First-principles data

monoclinic GaAl7N8 in Cm, Re-on-Ga substitution, ordered compound, μi set to the pure elements | r2SCAN with HSE06 band edges (remark: not checked against measurements) | formation energy with Fermi level in mid gap 4.67 eV | most stable charge with Fermi level in mid gap 1 e
argutite (GeO2), Ru-on-Ge substitution, Δμi = 0 for all elements, relative to the elemental phases | rev-vdW-DF2 with HSE06 band edges (remark: not checked against measurements) | formation energy with Fermi level in mid gap 2.48 eV | most stable charge with Fermi level in mid gap 0.00 e
galena (PbS) in Fm-3m, Br on S's site, with the pure elements as reservoirs | r2SCAN+rVV10 with HSE06 band edges (remark: not checked against measurements) | formation energy with Fermi level in mid gap -0.20 eV | most stable charge with Fermi level in mid gap 1 e
Mg3CdTe4 in P-43m, Al on Cd's site, an ordered alloy, with the pure elements as reservoirs | HSE06 hybrid DFT (remark: not checked against measurements) | formation energy with Fermi level in mid gap 0.14 eV | most stable charge with Fermi level in mid gap 1 e | formation energy with Fermi level at valence band top (charge +1) -1.23 eV | formation energy with Fermi level at valence band top (charge -1) 3.94 eV